r2SCAN with a full core hole predicts that an O atom (of a hydroxyl; neighbours Zn at 2.04 Å (which has 4 O), In at 2.13 Å (5 O), Zn at 2.36 Å (5 O); H at 0.971 Å; 0.97 Å from the defect) at interstitial H (charge +1; as a hydroxyl; nearest metals Zn at 2.4 Å, Zn at 2.5 Å, In at 2.6 Å, Zn at 2.7 Å and Zn at 3.0 Å) in amorphous phase of In-Ga-Zn-O with 1:3:2 cation stoichiometry (1 eV broadening, energies calibrated against the measured ZnO peak) (remark: such values missed their lab check; a learned potential made the glass) has a leading-edge position of the O K-edge XAS at σ_abs = 0.25 Mb of 533.27 eV, an O K-edge XAS intensity-weighted average energy (IWAE, 528–548 eV) of 539.12 eV and an oxygen K-shell absorption peak energy E_p (only peak) of 535.9 eV.

r2SCAN with half a core hole predicts that an O atom (neighbours Zn at 1.83 Å (which has 3 O), Zn at 1.94 Å (4 O), In at 2.03 Å (5 O)) in low-density amorphous structure of InGaZnO4 at 4.75 grams per cubic centimetre (undefected host, quenched structure no. 2, broadening width 1 eV, energies corrected to reproduce the experimental peak in ZnO) (remark: such values missed their lab check; a learned potential made the glass) has a leading-edge position of the O K-edge XAS at σ_abs = 0.25 Mb of 531.41 eV, an O K-edge XAS intensity-weighted average energy (IWAE, 528–548 eV) of 538.84 eV, a X-ray absorption peak energy E_p (O K edge, 1st of 2 peaks) of 533.6 eV and an energy of the 2nd of 2 peaks in the O K-edge XANES of 537.2 eV.

LAK with a full core hole on r2SCAN geometries gives an O atom (of a hydroxyl; neighbours Zn at 2.06 Å (which has 4 O), Zn at 2.11 Å (4 O), In at 2.25 Å (6 O); H at 1.001 Å; 1.0 Å from the defect) at interstitial H (charge +1; as a hydroxyl; nearest metals Zn at 2.4 Å, Zn at 2.5 Å, In at 2.5 Å, Zn at 2.5 Å and Ga at 2.6 Å) in amorphous phase of In-Ga-Zn-O with 5:1:6 cation stoichiometry (1 eV broadening, energies calibrated against the measured ZnO peak) (remark: such values missed their lab check; a learned potential made the glass) a leading-edge position of the O K-edge XAS at σ_abs = 0.25 Mb of 533.49 eV, an O K-edge XAS intensity-weighted average energy (IWAE, 528–548 eV) of 539.39 eV, a X-ray absorption peak energy E_p (O K edge, 1st of 2 peaks) of 535.3 eV and an energy of the 2nd of 2 peaks in the O K-edge XANES of 539.1 eV.

r2SCAN with a full core hole gives an O atom (neighbours Ga at 1.84 Å (which has 4 O), Zn at 2.19 Å (4 O), In at 2.26 Å (5 O), In at 2.35 Å (5 O); 2.91 Å from the defect) at an O vacancy (charge 0; the missing O was bonded to 2 In, 1 Ga and 1 Zn; nearest metals Ga at 1.7 Å, In at 2.0 Å, In at 2.2 Å, Zn at 2.2 Å and Zn at 3.1 Å) in amorphous phase of In-Ga-Zn-O with 2:1:1 cation stoichiometry (1 eV broadening, energies calibrated against the measured ZnO peak) (remark: such values missed their lab check; a learned potential made the glass; it may ionize in a larger cell) a leading-edge position of the O K-edge XAS at σ_abs = 0.25 Mb of 531.48 eV, an O K-edge XAS intensity-weighted average energy (IWAE, 528–548 eV) of 538.25 eV, a X-ray absorption peak energy E_p (O K edge, 1st of 2 peaks) of 533.8 eV and an energy of the 2nd of 2 peaks in the O K-edge XANES of 539.3 eV.

r2SCAN with a full core hole gives an O atom (neighbours Zn at 2.00 Å (which has 4 O), Zn at 2.06 Å (4 O), In at 2.16 Å (6 O), In at 2.32 Å (5 O)) in indium zinc oxide (amorphous, 1 In per 1 Zn) (undefected host, quenched structure no. 2, broadening width 1 eV, energies corrected to reproduce the experimental peak in ZnO) (remark: such values missed their lab check; a learned potential made the glass) a leading-edge position of the O K-edge XAS at σ_abs = 0.25 Mb of 531.46 eV, an O K-edge XAS intensity-weighted average energy (IWAE, 528–548 eV) of 538.17 eV, a X-ray absorption peak energy E_p (O K edge, 1st of 3 peaks) of 533.7 eV, an energy of the 2nd of 3 peaks in the O K-edge XANES of 536.4 eV and an O K-edge absorption peak energy (3rd of 3 peaks) of 540.1 eV.

r2SCAN with a full core hole gives an O atom (neighbours Zn at 2.08 Å (which has 4 O), In at 2.14 Å (5 O), In at 2.15 Å (5 O), In at 2.28 Å (6 O); 2.69 Å from the defect) at an O vacancy (charge 0; the missing O was bonded to 2 In and 2 Zn; nearest metals In at 1.4 Å, Zn at 1.8 Å, Zn at 2.6 Å, In at 2.6 Å and Zn at 3.1 Å) in amorphous In-Ga-Zn oxide (In:Ga:Zn = 5:1:3) (1 eV broadening, energy scale calibrated to ZnO's measured peak) (remark: such values missed their lab check; a learned potential made the glass) a leading-edge position of the O K-edge XAS at σ_abs = 0.25 Mb of 531.52 eV, an O K-edge XAS intensity-weighted average energy (IWAE, 528–548 eV) of 538.08 eV, a X-ray absorption peak energy E_p (O K edge, 1st of 3 peaks) of 533.2 eV, an energy of the 2nd of 3 peaks in the O K-edge XANES of 535.8 eV and an O K-edge absorption peak energy (3rd of 3 peaks) of 539.6 eV.

LAK with a full core hole on r2SCAN geometries predicts that an O atom (of a hydroxyl; neighbours Zn at 2.01 Å (which has 6 O), In at 2.18 Å (5 O), In at 2.36 Å (6 O); H at 0.967 Å; 0.97 Å from the defect) at interstitial H (charge +1; as a hydroxyl; nearest metals Zn at 2.4 Å, In at 2.5 Å, Ga at 2.6 Å, Ga at 2.9 Å and In at 2.9 Å) in amorphous In-Ga-Zn oxide (In:Ga:Zn = 3:1:2) (1 eV broadening, energy scale calibrated to ZnO's measured peak) (remark: such values missed their lab check; a learned potential made the glass; includes a lasting rearrangement of the glass) has a leading-edge position of the O K-edge XAS at σ_abs = 0.25 Mb of 533.23 eV, an O K-edge XAS intensity-weighted average energy (IWAE, 528–548 eV) of 539.22 eV, a X-ray absorption peak energy E_p (O K edge, 1st of 2 peaks) of 534.5 eV and an energy of the 2nd of 2 peaks in the O K-edge XANES of 539.8 eV.

LAK with a full core hole on r2SCAN geometries predicts that an O atom (of a hydroxyl; neighbours In at 2.18 Å (which has 6 O), In at 2.18 Å (5 O), In at 2.57 Å (6 O); H at 0.970 Å; 0.97 Å from the defect) at interstitial H (charge +1; as a hydroxyl; nearest metals In at 2.6 Å, In at 2.6 Å, In at 2.8 Å, In at 2.8 Å and In at 3.5 Å) in a-In2O3 (1 eV broadening, energies calibrated against the measured ZnO peak) (remark: such values missed their lab check; a learned potential made the glass) has a leading-edge position of the O K-edge XAS at σ_abs = 0.25 Mb of 533.44 eV, an O K-edge XAS intensity-weighted average energy (IWAE, 528–548 eV) of 538.75 eV, a X-ray absorption peak energy E_p (O K edge, 1st of 2 peaks) of 536.2 eV and an energy of the 2nd of 2 peaks in the O K-edge XANES of 540.3 eV.

LAK with a full core hole on r2SCAN geometries gives the mean spectrum of 8 random O atoms in a-Ga2O3 (undefected host, quenched structure no. 3, broadening width 1 eV, energies corrected to reproduce the experimental peak in ZnO) (remark: such values missed their lab check; a learned potential made the glass) a leading-edge position of the O K-edge XAS at σ_abs = 0.25 Mb of 532.74 eV, an O K-edge XAS intensity-weighted average energy (IWAE, 528–548 eV) of 538.96 eV, a X-ray absorption peak energy E_p (O K edge, 1st of 2 peaks) of 534.7 eV and an energy of the 2nd of 2 peaks in the O K-edge XANES of 537.6 eV.

LAK with a full core hole on r2SCAN geometries predicts that an O atom (neighbours Zn at 1.98 Å (which has 5 O), In at 2.13 Å (6 O), In at 2.15 Å (6 O), In at 2.22 Å (7 O)) in amorphous phase of In-Ga-Zn-O with 10:1:1 cation stoichiometry (undefected host, quenched structure no. 3, broadening width 1 eV, energies corrected to reproduce the experimental peak in ZnO) (remark: such values missed their lab check; a learned potential made the glass) has a leading-edge position of the O K-edge XAS at σ_abs = 0.25 Mb of 531.74 eV, an O K-edge XAS intensity-weighted average energy (IWAE, 528–548 eV) of 538.65 eV, a X-ray absorption peak energy E_p (O K edge, 1st of 2 peaks) of 534.1 eV and an energy of the 2nd of 2 peaks in the O K-edge XANES of 539.4 eV.

LAK with a full core hole on r2SCAN geometries predicts that an O atom (neighbours Zn at 1.94 Å (which has 4 O), Zn at 1.96 Å (3 O), Zn at 2.16 Å (5 O), In at 2.27 Å (6 O); 2.52 Å from the defect) at an O vacancy (charge +2; the missing O was bonded to 1 In and 3 Zn; nearest metals Zn at 2.1 Å, In at 2.2 Å, Zn at 2.3 Å, Zn at 2.4 Å and In at 3.4 Å) in indium zinc oxide (amorphous, 1 In per 3 Zn) (1 eV broadening, energies calibrated against the measured ZnO peak) (remark: such values missed their lab check; a learned potential made the glass; includes a lasting rearrangement of the glass) has a leading-edge position of the O K-edge XAS at σ_abs = 0.25 Mb of 531.46 eV, an O K-edge XAS intensity-weighted average energy (IWAE, 528–548 eV) of 538.34 eV, a X-ray absorption peak energy E_p (O K edge, 1st of 4 peaks) of 533.6 eV, an energy of the 2nd of 4 peaks in the O K-edge XANES of 536.9 eV, an O K-edge absorption peak energy (3rd of 4 peaks) of 538.8 eV and an O K-edge XAS peak position (4th of 4 peaks) of 545.8 eV.

r2SCAN with half a core hole gives an O atom (neighbours Zn at 2.08 Å (which has 4 O), In at 2.09 Å (6 O), In at 2.11 Å (5 O), In at 2.21 Å (6 O)) in amorphous phase of In-Ga-Zn-O with 4:1:1 cation stoichiometry (undefected host, quenched structure no. 3, broadening width 1 eV, energies corrected to reproduce the experimental peak in ZnO) (remark: such values missed their lab check; a learned potential made the glass) a leading-edge position of the O K-edge XAS at σ_abs = 0.25 Mb of 531.88 eV, an O K-edge XAS intensity-weighted average energy (IWAE, 528–548 eV) of 538.63 eV, a X-ray absorption peak energy E_p (O K edge, 1st of 3 peaks) of 533.6 eV, an energy of the 2nd of 3 peaks in the O K-edge XANES of 536.8 eV and an O K-edge absorption peak energy (3rd of 3 peaks) of 539.6 eV.

LAK with a full core hole on r2SCAN geometries predicts that an O atom (of a hydroxyl; neighbours In at 2.19 Å (which has 6 O), In at 2.29 Å (6 O), In at 2.33 Å (6 O); H at 0.992 Å; 0.99 Å from the defect) at interstitial H (charge +1; as a hydroxyl; nearest metals In at 2.7 Å, In at 2.8 Å, In at 2.8 Å, In at 3.0 Å and In at 3.0 Å) in amorphous In-Ga oxide (In:Ga = 3:1) (1 eV broadening, energy scale calibrated to ZnO's measured peak) (remark: such values missed their lab check; a learned potential made the glass; includes a lasting rearrangement of the glass) has a leading-edge position of the O K-edge XAS at σ_abs = 0.25 Mb of 532.85 eV, an O K-edge XAS intensity-weighted average energy (IWAE, 528–548 eV) of 539.29 eV, a X-ray absorption peak energy E_p (O K edge, 1st of 2 peaks) of 534.7 eV and an energy of the 2nd of 2 peaks in the O K-edge XANES of 538.0 eV.

LAK with a full core hole on r2SCAN geometries predicts that an O atom (neighbours Ga at 1.83 Å (which has 4 O), Ga at 1.85 Å (4 O), In at 2.32 Å (6 O)) in amorphous In-Ga-Zn oxide (In:Ga:Zn = 1:2:1) (defect-free, quenched sample 4, 1 eV broadening, energy scale calibrated to ZnO's measured peak) (remark: such values missed their lab check; a learned potential made the glass) has a leading-edge position of the O K-edge XAS at σ_abs = 0.25 Mb of 532.32 eV, an O K-edge XAS intensity-weighted average energy (IWAE, 528–548 eV) of 538.33 eV, a X-ray absorption peak energy E_p (O K edge, 1st of 3 peaks) of 533.9 eV, an energy of the 2nd of 3 peaks in the O K-edge XANES of 536.0 eV and an O K-edge absorption peak energy (3rd of 3 peaks) of 541.0 eV.

r2SCAN with a full core hole gives an O atom (neighbours Ga at 1.84 Å (which has 4 O), Ga at 1.87 Å (5 O), Zn at 1.92 Å (4 O)) in amorphous phase of In-Ga-Zn-O with 1:3:6 cation stoichiometry (undefected host, quenched structure no. 4, broadening width 1 eV, energies corrected to reproduce the experimental peak in ZnO) (remark: such values missed their lab check; a learned potential made the glass) a leading-edge position of the O K-edge XAS at σ_abs = 0.25 Mb of 532.73 eV, an O K-edge XAS intensity-weighted average energy (IWAE, 528–548 eV) of 538.69 eV, a X-ray absorption peak energy E_p (O K edge, 1st of 2 peaks) of 537.4 eV and an energy of the 2nd of 2 peaks in the O K-edge XANES of 542.4 eV.

LAK with a full core hole on r2SCAN geometries predicts that an O atom (neighbours Zn at 1.89 Å (which has 4 O), Zn at 1.99 Å (4 O), Zn at 2.03 Å (4 O), Zn at 2.08 Å (4 O)) in amorphous phase of In-Ga-Zn-O with 1:1:4 cation stoichiometry (undefected host, quenched structure no. 4, broadening width 1 eV, energies corrected to reproduce the experimental peak in ZnO) (remark: such values missed their lab check; a learned potential made the glass) has a leading-edge position of the O K-edge XAS at σ_abs = 0.25 Mb of 532.01 eV, an O K-edge XAS intensity-weighted average energy (IWAE, 528–548 eV) of 538.38 eV, a X-ray absorption peak energy E_p (O K edge, 1st of 2 peaks) of 534.2 eV and an energy of the 2nd of 2 peaks in the O K-edge XANES of 541.2 eV.

r2SCAN with half a core hole predicts that an O atom (neighbours Zn at 1.94 Å (which has 4 O), Ga at 1.98 Å (5 O), Ga at 2.00 Å (5 O), In at 2.36 Å (6 O)) in amorphous phase of In-Ga-Zn-O with 2:2:1 cation stoichiometry (undefected host, quenched structure no. 4, broadening width 1 eV, energies corrected to reproduce the experimental peak in ZnO) (remark: such values missed their lab check; a learned potential made the glass) has a leading-edge position of the O K-edge XAS at σ_abs = 0.25 Mb of 532.89 eV, an O K-edge XAS intensity-weighted average energy (IWAE, 528–548 eV) of 538.77 eV, a X-ray absorption peak energy E_p (O K edge, 1st of 2 peaks) of 535.3 eV and an energy of the 2nd of 2 peaks in the O K-edge XANES of 536.6 eV.

LAK with a full core hole on r2SCAN geometries gives an O atom (neighbours Ga at 1.83 Å (which has 4 O), Ga at 1.83 Å (4 O), In at 2.11 Å (6 O)) in indium gallium oxide (amorphous, 1 In per 1 Ga) (undefected host, quenched structure no. 1, broadening width 1 eV, energies corrected to reproduce the experimental peak in ZnO) (remark: such values missed their lab check; a learned potential made the glass) a leading-edge position of the O K-edge XAS at σ_abs = 0.25 Mb of 532.78 eV, an O K-edge XAS intensity-weighted average energy (IWAE, 528–548 eV) of 538.62 eV, a X-ray absorption peak energy E_p (O K edge, 1st of 2 peaks) of 534.8 eV and an energy of the 2nd of 2 peaks in the O K-edge XANES of 537.4 eV.

r2SCAN with a full core hole gives an O atom (neighbours Zn at 1.95 Å (which has 5 O), Zn at 1.96 Å (4 O), Zn at 2.07 Å (4 O), In at 2.20 Å (4 O); 3.38 Å from the defect) at an O vacancy (charge 0; the missing O was bonded to 2 In and 2 Zn; nearest metals Zn at 1.7 Å, In at 1.7 Å, In at 2.3 Å, Zn at 3.0 Å and Ga at 3.5 Å) in amorphous phase of In-Ga-Zn-O with 1:1:2 cation stoichiometry (1 eV broadening, energies calibrated against the measured ZnO peak) (remark: such values missed their lab check; a learned potential made the glass; the structure isn't a minimum in HSE06) a leading-edge position of the O K-edge XAS at σ_abs = 0.25 Mb of 531.98 eV, an O K-edge XAS intensity-weighted average energy (IWAE, 528–548 eV) of 538.65 eV, a X-ray absorption peak energy E_p (O K edge, 1st of 3 peaks) of 534.8 eV, an energy of the 2nd of 3 peaks in the O K-edge XANES of 538.3 eV and an O K-edge absorption peak energy (3rd of 3 peaks) of 545.3 eV.